DFT results

With r2SCAN+rVV10, we obtain for monoclinic Ba2GeSe4 (P2_1/m, no. 11) a volumetric mass density of 5.13 g/cc, a decomposition energy (negative if stable) of -66 meV per atom and a cohesion energy of 4.36 eV per atom.

With r2SCAN+U, we obtain for monoclinic Cs3NiO2(O2)2 (C2/m, no. 12) a volumetric mass density of 3.95 g/cc and a decomposition energy (negative if stable) of 15 meV per atom.

With r2SCAN, we obtain for tetragonal CoAlSi (I4/mmm, no. 139) a volumetric mass density of 4.76 g/cc, a decomposition energy (negative if stable) of 31 meV per atom, a cohesion energy of 4.73 eV per atom and an electronic density of states at the Fermi level N(EF) of 0.25 per eV per atom.

With r2SCAN+U, we obtain for orthorhombic LiCoAsO4 (Pnma, no. 62) a volumetric mass density of 4.45 g/cc and a decomposition energy (negative if stable) of 6 meV per atom.

With r2SCAN, we obtain for tetragonal LaPt3Si (P4mm, no. 99) a volumetric mass density of 13.33 g/cc, a decomposition energy (negative if stable) of -51 meV per atom, a cohesion energy of 6.30 eV per atom and an electronic density of states at the Fermi level N(EF) of 0.62 per eV per atom.

With r2SCAN, we obtain for cubic GdPd6In (Fm-3m, no. 225) a volumetric mass density of 11.34 g/cc, a decomposition energy (negative if stable) of 14 meV per atom, a cohesion energy of 4.54 eV per atom and an electronic density of states at the Fermi level N(EF) of 0.41 per eV per atom.

With r2SCAN, we obtain for tetragonal Li2S (P4/nmm, no. 129) a volumetric mass density of 1.74 g/cc, a decomposition energy (negative if stable) of 88 meV per atom and a cohesion energy of 3.46 eV per atom. Experiment gives Li2S (Fm-3m) a cohesive energy of 3.583 eV per atom (experimental atomization energy per formula unit). Experiment gives Li2S (cubic, Fm-3m) a density of 1.64 g/cm³ (298 K).

Calculations on TiFe2Co (F-43m) with r2SCAN yield a volumetric mass density of 7.39 g/cc, a decomposition energy (negative if stable) of 40 meV per atom, a cohesion energy of 4.90 eV per atom and an electronic density of states at the Fermi level N(EF) of 0.46 per eV per atom.

With vdW-DF-cx, we obtain for trigonal LaOsI (P-3m1, no. 164) a volumetric mass density of 8.06 g/cc, a decomposition energy (negative if stable) of 69 meV per atom and an electronic density of states at the Fermi level N(EF) of 0.50 per eV per atom.

With r2SCAN, we obtain for cubic LiCeMgHg (F-43m, no. 216) a volumetric mass density of 6.57 g/cc, a cohesion energy of 2.25 eV per atom and an electronic density of states at the Fermi level N(EF) of 0.104 per eV per atom.

Calculations on rhombohedral ScCr2VS6 (R-3, no. 148) with r2SCAN+rVV10 yield a volumetric mass density of 3.55 g/cc, a decomposition energy (negative if stable) of 9 meV per atom and a cohesion energy of 4.89 eV per atom.

Calculations on tetragonal ordered Hg0.25Cd0.25Zn0.5Te (I-4, no. 82) with r2SCAN+rVV10 yield a volumetric mass density of 6.35 g/cc, a decomposition energy (negative if stable) of 4 meV per atom and a cohesion energy of 2.36 eV per atom.